{"compound": "Ti5RhPd4", "space_group": "P4/mmm, tetragonal", "system": "Hf(Ti) (site 3 of 3), 1 out of 20", "method": "r2SCAN", "ΔE_sub [eV]": 0.08}
{"compound": "ordered Ba0.5Ca0.5S", "space_group": "P6_3/mmc, hexagonal", "system": "(11-20)-oriented surface, 10.4 Å thick", "method": "PBEsol", "surface energy [J m-2]": 0.73}
{"compound": "W2CrS4Se2", "space_group": "P3m1", "system": "neutral S vacancy (site 3 of 4), 36-atom cell, from the pure elements", "method": "r2SCAN+rVV10", "remark": "doubtful: the cells may be in different spin or electronic states, so their differences needn't come from the stated change", "E_form [eV]": 3.79}
{"compound": "NbTi2SnS8", "space_group": "C2, monoclinic", "system": "2D sheet, N = 3 layers", "method": "rVV10", "electron work function [eV]": 5.88}
{"compound": "Y2CN2O2", "space_group": "P63/mmc", "system": "Si substituting for C, 1 in 6", "method": "r2SCAN", "ΔE_sub [eV]": 1.91}
{"compound": "Ni6Zn2Ge", "system": "thin (10-10)-oriented layer, around 12 Å in thickness, indices relative to the ordered structure's axes", "method": "HSE06", "density of states within about 0.2 eV of the Fermi energy [states/eV per atom]": 0.484}
{"compound": "V3Fe2", "space_group": "P4/mmm, tetragonal", "system": "(1 1 0)-oriented surface, 8.1 Å thick", "method": "r2SCAN", "remark": "doubtful", "density of states within about 0.2 eV of the Fermi energy [states/eV per atom]": 0.833, "spin polarisation in the vicinity of the Fermi level [%]": -1.14, "highest spin moment of any atom [μ_B]": 1.955}
{"compound": "MnCu2Ga", "space_group": "Fm-3m, cubic", "system": "(1 1 0)-oriented surface, 8.3 Å thick", "method": "PBEsol", "remark": "doubtful", "spin polarisation in the vicinity of the Fermi level [%]": -20.67}
{"compound": "Rh2ZnGe", "space_group": "Fm-3m, cubic", "system": "(1 1 0)-oriented surface, 10.6 Å thick", "method": "optB88-vdW", "electron work function [eV]": 5.07}
{"compound": "Fr2As3", "space_group": "Fmmm, orthorhombic", "method": "HSE06", "mass per unit volume [g/cm³]": 5.199, "mean nearest-neighbor separation [angstrom]": 2.965, "a [angstrom]": 9.974, "cell length b [angstrom]": 10.69, "c-axis lattice parameter [angstrom]": 16.07, "mean interatomic distance between arsenic and its 2 nearest neighbouring atoms [angstrom]": 2.380}
{"compound": "TiTe", "space_group": "Pnma", "system": "(110) surface, 9.7 Å film", "method": "r2SCAN", "mean nearest-neighbor separation [angstrom]": 2.692, "film thickness (nucleus to nucleus) [angstrom]": 9.894, "closest atom–atom distance [angstrom]": 2.617}
{"compound": "PtPS", "space_group": "P2_13, cubic", "system": "Se(S), 1 out of 16", "method": "r2SCAN", "density of states within about 0.4 eV of the Fermi energy [states/eV per atom]": 0.455}